DFT results

Formula	Symmetry	System	Functional	Remark	Result
ClMnO3Sr2	P4/nmm	(100) slab, 7.7 Å thick film	HISS	doubtful: this k-mesh is coarse for a metal	electron affinity 2.5 eV
AgCl2F4Te	I4/mmm	-	PBEsol+D3(BJ)	doubtful: it includes the strain energy of another functional's geometry	energy of mixing from AgTeF6 and AgTeCl6 in the Fm-3m structure -7.910 meV/atom